| Compound | Symmetry | Case | Functional | Result |
|---|---|---|---|---|
| ordered CaIn₀.₅Ga₀.₅N | P4mm, no. 99 | cadmium-on-gallium substitution, 1 in 4 | r²SCAN | unit-cell parameter a 3.603 Å; cell length c 7.975 Å; average distance from the impurity site to its closest neighbour 2.096 Å; relative variation of the volume per atom 1.330 % |
| ordered CuGa₀.₇₅Al₀.₂₅O₂ | P2/m, no. 10 | lead-on-copper substitution (site 1 of 2), 1 in 8 | r²SCAN | substitution energy 1.39 eV |